Calculated properties

- free pair of neutral barium and lead atoms, lowest electronic state obtained, classical binary collision, repulsive part of the potential only, energy in the centre-of-mass frame: scalar-relativistic CCSD(T) (remark: not checked against measurements) momentum-transfer cross section (at 100 eV) 6.56 Å², momentum-transfer cross section (at 300 eV) 4.16 Å²
- otherwise saturated Cl/Si(001)-(2×1) surface, reaction AlCl3(g) → AlCl2* + Cl* (dissociative adsorption) at the two atoms of one dimer (bare Si and bare Si), calculated in a cell of 2.36 square nanometers: r2SCAN+rVV10 (remark: its k-points omit Γ, so the gap may be too wide) highest occupied level of the slab (before the step, relative to vacuum) -6.06 eV, lowest unoccupied level of the slab (before the step, relative to vacuum) -4.90 eV
- V_O near the SiO2/Si(001) interface, model 3, at a depth of 2.7 Å in amorphous SiO2 from interface 1, 2-fold coordinated by Si: DFT-HSE06 (remark: one site in one model; one charge is only metastable; this method missed its lab check; includes rebonding) mass-weighted displacement ΔQ between the charge states (+1/0) 12.3 amu^½ Å
- InGaZnO4 in the amorphous phase, O atom (bonded to 1 In and 2 Zn; 3.40 Å from the defect) at an O vacancy (charge 0; the missing O was bonded to 2 In and 1 Zn; nearest metals Zn at 1.7 Å, In at 1.8 Å, In at 2.2 Å, Zn at 2.7 Å and Zn at 3.1 Å): HSE06 on r2SCAN geometries (remark: such values missed their lab check; a learned potential made the glass) quadrupole coupling C_Q of ¹⁷O 4.85 MHz
- hexagonal Ni2P: RPBE//rev-vdW-DF2 (remark: not checked against measurements) formation energy (from solid Ni and black phosphorus) -0.46 eV/atom
- interstitial O at the Σ11 (113)[1-10] symmetric tilt grain boundary in fluorite CoSi2, most stable site, one solute atom per 0.94 nm²: DFT-r2SCAN shortest O-Si distance from the solute 1.69 Å, shortest O-Co distance from the solute 1.92 Å, Bader charge of the O solute -1.64 e, Voronoi volume of the O solute 11.8 Å³
- Ta(C2H4)I4(ads) on Al3Ta(110) with Al termination: RPBE//rev-vdW-DF2 (remark: the same calculation in rev-vdW-DF2 missed its lab check) formation energy (against Ta(s), CH4(g), HI(g) and H2(g)) -0.88 eV
- the gas-phase dissociative electron attachment e⁻ + GeCl3(NSi2H6) → GeCl3 + NSi2H6⁻: r2SCAN-D4//ωB97X-D3(BJ) (remark: not checked against measurements) thermochemical threshold energy at 0 K 0.64 eV
- F-adsorbed GaN(10-10) (θ = 6.1 F/nm², initially adsorbate-free surface), simulation cell with a 0.99 nm² cross-section parallel to the surface: rev-vdW-DF2//r2SCAN+rVV10 (remark: a rebuilt layer, which a real surface needn't reach) shift of the vacuum level from the unmodified surface (against the potential deep in the slab) 1.68 eV
- an extra Cu atom in amorphous ZrSiO4, Fermi level at mid-gap: DFT-r2SCAN (remark: not checked against measurements; a learned potential made the glass) most stable charge state 1 e
- gaseous Ti(CH3O)I3: ωB97X-D3(BJ) dipole moment 3.59 D
- uncovered (0001) face of ruthenium, Cl atom (in Cl3Si; bonded to Si) of reacted SiCl4 (split into Cl3Si (on Ru) and Cl (on Ru)), adsorbed at a surface density of 0.99 × 10¹⁴ per cm²: RPBE ΔSCF on r2SCAN+rVV10 geometries (remark: its lab check passed, but had no case like this; other products may be lower) core-level Cl 2p3/2 binding energy (from the Fermi level, calibrated to one measured line) 199.08 eV
- gaseous RuCl(CO)4, name: tetracarbonylchlororuthenium: ωB97M-V//ωB97X-D3(BJ) ground-state spin multiplicity 2
- gaseous VCl3(NHtBu): ωB97M-V//PBE0-D3(BJ) ground-state spin multiplicity 2
- amorphous HfO2 (6.7 OH/nm²) after the reaction Ru(dmbd)(CO)3 → Ru(dmbd)(CO)2* + CO, reaction Ru(dmbd)(CO)2* + H2 → Ru(dmbd)(CO)(H2)* + CO, 1.19 nm² supercell, gas pressure 10 Pa: transition-state theory on HSE06-D3(BJ)//r2SCAN+rVV10 (remark: not checked against measurements; a higher saddle may lie on the way; one patch of a glass that a learned potential made; the ligand could probably leave far faster unaided; the precursor's own reaction is doubtful; the saddle covers only part of the step; with estimated vibrations) log10 of the rate constant of the reaction from the adsorbed state in s⁻¹ (250 °C) -0.2
- SiGe:Bi (F-43m, N_Bi = 7.3×10²⁰ cm⁻³, 3.12% of Si sites), atomically ordered alloy, neutral dopants on a regular lattice, r2SCAN cell of the dopant-free crystal, SOC off: DFT-r2SCAN (remark: the same calculation in HSE06 missed its lab check) calculated change in the band gap (undoped host with as many electrons in jellium) -0.008 eV, optical effective mass (undoped host with as many electrons in jellium) 0.369 m_e, unscreened plasma energy (undoped host with as many electrons in jellium) 1.65 eV